First-principles data

Within r2SCAN+D4, Bi2Ge3Te6 (R3m) is found to have a density ρ of 6.82 g cm⁻³ and a DOS at EF of 0.09 per eV per atom. In experiments on Bi2Ge3Te6 (R3m), the density is 7.15 g/cm³ (directly measured density).
Mo2BH (I4/mcm) was studied in DFT (r2SCAN), where its density ρ equals 8.74 g cm⁻³, its E_compound − E_competing phases equals 103 meV/atom, its atomization energy per atom equals 5.11 eV/atom and its DOS at EF equals 0.41 per eV per atom.
Within DFT (r2SCAN), AgF4 (Fdd2) is found to have a density ρ of 4.56 g cm⁻³, an E_compound − E_competing phases of 57 meV/atom and an atomization energy per atom of 2.16 eV/atom.
rhombohedral Sn2K2O3 was studied in r2SCAN+rVV10, where its density ρ equals 4.16 g cm⁻³, its E_compound − E_competing phases equals 8 meV/atom and its atomization energy per atom equals 4.10 eV/atom. In experiments on it, the density is 3.98 g/cm³ (rhombohedral).